1. antiparallel-stacked bilayer HfSe₂ (AbC CbA), biaxially strained by -4%, stacking written from the bottom layer up, anion sites capitalized: optB86b-vdW (remark: not checked against measurements; rough, as the gap is nearly or fully closed; sensitive to the choice of valence shells) total energy minus that of the AbC AcB-stacked structure 63.79 meV per unit cell, interlayer distance between facing atomic planes 3.574 Å
2. antiparallel-stacked bilayer PtSe₂ (AbC CbA), stacking sequence read from the bottom up, capital letters denote anions: rev-vdW-DF2 (remark: not checked against measurements; sensitive to the choice of valence shells) total energy minus that of the AbC AcB-stacked structure 128.29 meV per unit cell, interlayer distance between facing atomic planes 3.743 Å
3. antiparallel-stacked bilayer SnSe₂ (AbC CbA), stacking sequence read from the bottom up, capital letters denote anions: r²SCAN+rVV10 (remark: not checked against measurements) total energy minus that of the AbC AcB-stacked structure 87.31 meV per unit cell, interlayer distance between facing atomic planes 3.906 Å
4. antiparallel bilayer of PtS2 on HfS2 with its upper layer shifted 7/12 of the cell's long diagonal from AbC CbA stacking, sites lettered from the bottom, anions in capitals, strained to a common lattice, AbC AcB is at 1/3: r²SCAN+rVV10 (remark: not checked against measurements) total energy minus that of the AbC AcB-stacked structure 17.29 meV per unit cell, interlayer distance between facing atomic planes 3.105 Å, change in electrostatic potential from the bottom vacuum to the top vacuum -114.7 mV
5. an antiparallel bilayer of SnS2 in AbC CbA stacking, at +4% biaxial strain, sites lettered from the bottom, anions in capitals: rev-vdW-DF2 (remark: not checked against measurements; sensitive to the choice of valence shells) total energy minus that of the AbC AcB-stacked structure 104.44 meV per unit cell, interlayer distance between facing atomic planes 3.732 Å
6. antiparallel bilayer of HfSe2 on ZrSe2 in AbC CbA stacking, atomic planes listed from the bottom, A/B/C for anions, layers strained to share one in-plane unit cell: r²SCAN+rVV10 (remark: not checked against measurements) total energy minus that of the AbC AcB-stacked structure 69.64 meV per unit cell, interlayer distance between facing atomic planes 3.709 Å, change in electrostatic potential from the bottom vacuum to the top vacuum 37.4 mV
7. midpoint configuration between AbC AcB and AbC BaC in antiparallel-stacked bilayer PtS₂, biaxially strained by +2%, stacking written from the bottom layer up, anion sites capitalized: optB86b-vdW (remark: not checked against measurements; sensitive to the choice of valence shells) total energy minus that of the AbC AcB-stacked structure 27.06 meV per unit cell, interlayer distance between facing atomic planes 2.890 Å
8. antiparallel two-layer stack with ZrS₂ below, HfS₂ above and atomic planes ordered AbC BaC from the bottom up, atomic planes listed from the bottom, A/B/C for anions, layers strained to share one in-plane unit cell: rev-vdW-DF2 (remark: not checked against measurements; sensitive to the choice of valence shells) total energy minus that of the AbC AcB-stacked structure 2.45 meV per unit cell, interlayer distance between facing atomic planes 3.009 Å